Calculated properties

Crystal & Symmetry & Theory & Mean hole mass [mₑ] & Density-of-states mass of the electrons [mₑ] & Electron mass in the lightest direction [mₑ] & Electron mass in the heaviest direction [mₑ] & Electrons' distance to the next band at their edge [eV] & Density-of-states mass of the holes [mₑ] \\
\hline
Tl$_2$O & R$\bar{3}$m & a calculation of effective masses (r2SCAN on HSE06+D3's structure, without spin-orbit coupling) & 0.42 & 0.80 & 0.15 & 0.20 & 0.24 & 4.67 \\